Calculated properties

Q: What does N12 give for ZnHgMg$_2$Te$_4$ (space group Pmm2, no. 25)?
A: The K$_0$ is 38 GPa.

Task: estimate the LDA result for Mg4SSe2Te (space group Pmm2).
Answer: mean atomic volume 26 A^3/atom